crystal & case & functional & remark & E_B(Rh 3d5/2) (E_F = 0, calibrated to one experimental line) [eV] & Rh 3d5/2 chemical shift referenced to the substrate's own Rh 3d5/2 line [eV] \\
\hline
bare Rh(111) slab & surface Rh atom (bonded to 9 Rh, and to Cl of the adsorbate; level with the adsorbate-free surface's top heavy atom; one of 3 alike) beside reacted SiMe3Cl (split into C2H6Si (on Rh), CH3 (on Rh) and Cl (on Rh)), surface concentration Γ = 1.01 nm⁻² & PBEsol ΔSCF on r²SCAN+rVV10 geometries & its lab check passed, but had no case like this; other products may be lower & 306.86 & -0.36 \\